When an O vacancy in amorphous InGaZnO4 of low density (4.75 g/cm³) (mean over sites) is calculated with HISS (remark: a learned potential made the glass; leaves out levels buried in the valence band, so may be too shallow), the position of the filled Kohn-Sham defect state relative to the CBM, q = 0 is -2.17 eV.